DFT results

When GaN (wurtzite), Y content 8.33% of cation sites ((0001) thin film, in-plane biaxial strain +3%, one Ga44Y4N48 quasirandom supercell, homogeneous ferroelectric switching along the path through the planar h-BN-like configuration) is calculated with PBEsol (remark: not checked against measurements), the polarization reversal barrier is 352.0 meV per formula unit and the E_reversed − E_initial (dopants fixed in place) is 0.3 meV per formula unit.
When gaseous MgClBr (name: bromochloromagnesium) is calculated with CCSD(T)//ωB97X-D3(BJ) (remark: not checked against measurements), the IP_ad is 10.80 eV, the vertical electron affinity is 0.51 eV, the EA_adiab is 1.11 eV and the vertical detachment energy of the anion is 1.87 eV.
We ran ωB97M-V/SMD//B3LYP-D4 on the intermediate in the aqueous oxidation of the Ge-Si bond of Ge(OSiH3)(SiH3)2-SiH3 (a cluster model of SiGe under its native oxide) by peracetic acid (3 further explicit waters, etchant at 1 mol/L, multistep oxidation; at this point: with the bond whole) and found that its Wiberg index of the scissile Ge–Si bond to the leaving group is 0.86, its intrinsic atomic orbital partial charge on the central germanium atom is 0.22 e and its IAO atomic charge on the departing Si atom is 0.62 e.
We ran PBE0-D3(BJ)//ωB97X-D3(BJ) on the gas-phase dissociative ionization e⁻ + GeHI → GeH⁺ + I + 2 e⁻ (remark: not checked against measurements) and found that its 0 K thermochemical threshold energy is 10.72 eV.
When the reactant complex of the gas-phase reaction Si(CH3)3(N(CH3)2) + cyclo[OSiH2OSiH2OSiH2OSiH2] → Si(CH3)3(OSiH2OSiH2OSiH2OSiH2N(CH3)2) (singlet; second reactant: a molecular model of a siloxane ring of four Si; surface modeled: silica) is calculated with ωB97X-D3(BJ), the distance between the Si and N atoms whose bond is broken in the reaction is 1.80 Å, the Mayer bond order of the Si–N bond broken in the reaction is 0.85, the distance between the Si and O atoms whose bond is broken in the reaction is 1.66 Å, the Mayer bond order of the Si–O bond broken in the reaction is 0.99, the Si–O separation for the bond created by the reaction is 3.10 Å and the Mayer bond order of the Si–O bond formed in the reaction is 0.00.
When B replacing Ga at the 180° (10-10) DW in wurtzite-phase GaN (zigzag inversion domain boundary (IDB*), charge state q = 0, one defect per 99 Å² of wall) is calculated with r2SCAN on r2SCAN+rVV10 geometries (remark: not checked against measurements), the energy of attraction between the defect and the domain wall (negative if they repel) is 0.181 eV and the absolute energy difference between the two domains is 0.000 eV.
When an In atom (neighbours O at 2.03, 2.10, 2.15 and 2.23 Å; H at 1.83 Å; nearest metal Ga at 2.96 Å; 1.83 Å from the defect) at an O vacancy holding one H (charge +1; as H on metal; the missing O was bonded to 3 In; nearest metals In at 1.9 Å, In at 2.1 Å, In at 2.1 Å, Zn at 3.2 Å and Zn at 3.4 Å) in amorphous InGaZnO4 of low density (4.75 g/cm³) is calculated with r²SCAN (remark: such values missed their lab check, which had only other elements; a learned potential made the glass), the ¹¹⁵In NQCC (C_Q) is 213 MHz and the quadrupolar asymmetry parameter ηQ is 0.78.
When the reaction Ru(acac)3 → Ru(acac)2* + acac* (Ru(acac)3 = tris(acetylacetonato)ruthenium) on amorphous TiO2 with 4.1 OH/nm² (in-plane cell area 1.46 nm², pressure of the gas 10 Pa) is calculated with transition-state theory on rev-vdW-DF2//r2SCAN+rVV10 (remark: this method missed its lab check on sticking probabilities; a lower, reacted state exists; one patch of a glass that a learned potential made; with estimated vibrations), the log10 of the surface reaction rate constant relative to the adsorbed state, k in s⁻¹, T = 250 °C is -1.7.
When the reaction BH3* + F* → BH2* + HF* on Mo(110) precovered with 7.1 F per nm² (1.12 nm² cell) is calculated with RPBE//rev-vdW-DF2 (remark: the layer rearranges into a higher form than its reference, and a lower one may exist; an adsorbed state may be short-lived), the transition-state energy relative to the separately adsorbed products is 0.29 eV.
We ran ωB97M-V/SMD//B3LYP-D4 on the intermediate in the aqueous cleavage of the Si-Cl bond of SiH(SiH3)2-Cl (a cluster model of silicon after a halogen's etch) by HF2⁻ (3 further explicit waters, etchant at 1 mol/L, associative path; at this point: adduct) and found that its Wiberg index of the scissile Si–Cl bond to the leaving group is 0.34, its intrinsic atomic orbital partial charge on the central silicon atom is 0.61 e, its IAO atomic charge on the departing Cl atom is -0.69 e and its bond order (Wiberg) of the new Si–F linkage is 0.42.
We ran r2SCAN+rVV10 on the reaction Ru(EtCp)2 → Ru(EtCp)* + EtCp* (Ru(EtCp)2 = bis(ethylcyclopentadienyl)ruthenium) at a full inhibitor layer of iodoethane (bound by EtI → C2H5* + I*; 2.7 per nm²), less one molecule per cell, on pristine Cu(111) (lateral cell area: 1.48 nm²) (remark: an unconfirmed saddle; the inhibitors move aside, over an unknown barrier) and found that its Bader atomic charge of the Ru atom taking part in the reaction, at the transition state is 0.39 e.
When the etch step (*O)2Si(CH3)2 + H2O(g) → (*O)Si(CH3)2(OH) + *OH (H2O breaking the Si-O back bond) on a-SiO2 with Si-CH3 species at an areal density of 4.1 nm⁻² (Si site with initial bond lengths Si-O 1.64, 1.65 Å and Si-C 1.84, 1.85 Å, breaking the 1.64 Å bond, 1.45 nm² cell) is calculated with transition-state theory on rev-vdW-DF2//r2SCAN+rVV10 (remark: r2SCAN+rVV10 missed its lab check on barriers; a higher saddle may lie on the way; may include the release of crowding strain; one patch of a glass that a learned potential made; one site of one small amorphous model), the log₁₀ of the barrier-crossing rate (s⁻¹ per free site) from the gas phase at 25 °C and 1 Torr is -15.1, the log₁₀ of the barrier-crossing rate (s⁻¹ per free site) from the gas phase at 250 °C and 1 Torr is -7.7, the log₁₀ of the barrier-crossing rate (s⁻¹ per free site) from the gas phase at 600 °C and 1 Torr is -3.6, the log10 of the rate constant in s⁻¹ for reaction from the adsorbed state at 25 °C is -11.5, the log10 of the rate constant in s⁻¹ for reaction from the adsorbed state at 250 °C is -1.7 and the log10 of the rate constant in s⁻¹ for reaction from the adsorbed state at 600 °C is 3.5.
When the band of the antisymmetric B-H stretch of BH2 bonded to two Ge (one mode per cell) at the reacting site after the step B2H6(g) → BH3* + BH3(g) (at the two atoms of one dimer (bare Ge and bare Ge)) on otherwise H-covered Si(001)-2×1, with its top layer of Ge (2.4 nm² cell) is calculated with PBEsol (remark: not checked against measurements; the product may have lower forms; rough, from few k-points), the in-plane IR intensity per cell (x + y) is 32 km/mol.
When Li on Ta's site in Ta2N in P-31m (rich limits set by the pure elements or spontaneous vacancies, ignoring other compounds) is calculated with r²SCAN (remark: not checked against measurements), the solution energy of Li under Ta-rich conditions, relative to bulk Li is 0.91 eV and the solution energy of Li under N-rich conditions, relative to bulk Li is -0.63 eV.
When the reaction Hf(NMe2)4 → C8H23HfN4* + H* (by C-H scission, on the surface's metal atoms; Hf(NMe2)4 = tetrakis(dimethylamido)hafnium) at a full inhibitor layer of 3-hexyne (bound by hexyne → C6H9* + ½ H2; 2.8 per nm²) on bare TiN(100) (1.78 nm² cell, gas at 10 Pa) is calculated with transition-state theory on optB88-vdW//r2SCAN+rVV10 (remark: not checked against measurements; from a constrained structure, not a true saddle; with estimated vibrations), the decadic logarithm of the reaction probability per incident molecule at 250 °C is -18.8.
When (ethylcyclopentadienyl)(pyrrolyl)ruthenium adsorbed on hydroxylated monoclinic ZrO2 (-111) surface with a bridging OH density of 4.5 nm⁻² (in-plane cell area 1.33 nm², pressure of the gas 10 Pa) is calculated with transition-state theory on rev-vdW-DF2//r2SCAN+rVV10 (remark: not checked against measurements), the log10 of the equilibrium fractional coverage by the intact molecule at 250 °C, ignoring reactions is -2.0.